{"compound": "Co2Ni3Ru3", "space_group": "Immm", "method": "PBEsol", "formation energy [eV atom⁻¹]": 0.1}